Calculated properties

## YIn4As5 [I-4m2]
GGA-PBEsol results
volume per atom: 29.2 A^3/atom

## Pb2GeSi5 [P3m1], on the lattice of Sn2GeSi5
HSE results
mean density of states in a window of roughly ±0.2 eV centred on E_F: 0.094 states/eV per atom

## tetragonal NaMg2InSe4 [No. 121]
GGA-PBEsol results
hole conductivity effective mass (directional harmonic mean): 0.696 m_0
Hill-averaged shear modulus G_H: 10.58 GPa
Young's modulus (Voigt–Reuss–Hill average): 29.09 GPa
elastic modulus C11: 52.49 GPa
elastic modulus C12: 33.75 GPa
elastic modulus C13: 35.52 GPa

## orthorhombic CdTa2O6 [No. 44]
GGA-PBEsol results
bulk elastic modulus: 180 GPa

## cubic Ca3Mg [No. 221]
HISS results
calculated band gap E_g: 0.00 eV

## Ba3SrCd2S6 [Cm]
optB86b-vdW results
remark: doubtful: it includes the strain energy of another functional's geometry
E_form: -1.72 eV/atom

## hexagonal Hf4C2SbP [No. 187]
WC results
mean density of states in a window of roughly ±0.2 eV centred on E_F: 0.458 states/eV per atom

## tetragonal OF2 [No. 141], P = 0.5 GPa
DFT-LDA results
calculated band gap E_g: 2.78 eV

## SnSi5 [Imm2]
AK13 results
remark: doubtful
average electron effective mass: 0.33 m_0

## tetragonal HfZrZnIn [No. 139]
OFR2 results
mean density of states in a window of roughly ±0.4 eV centred on E_F: 0.771 states/eV per atom

## ZnO [P63mc], -0.5% biaxial strain in the (11-20) plane
r²SCAN results
calculated band gap E_g: 1.14 eV
lab value: unstrained ZnO (hexagonal): band gap 3.3 eV (298 K, direct, approximate)

## monoclinic Cu2GeS3, (010) plane strained biaxially by +0.5%
r²SCAN results
remark: without LO-TO splitting
highest Γ-point phonon frequency: 395 cm⁻¹

## CaPdAuGa [R3m]
GGA-PBEsol results
electrical resistivity at 300 K: 15.4 uOhm cm

## HfNb2WP4 [Pmm2]
GGA-PBEsol results
lowest optical phonon frequency at Γ (imaginary shown as negative): 77.70 cm⁻¹

## trigonal Ta3W2Mo [No. 156]
r²SCAN results
volume per atom: 16.8 A^3/atom

## monoclinic BaHBrCl [No. 6], (001) plane strained biaxially by +1%
HSE06+BSE results
RI at 589 nm (incl. excitons): 1.937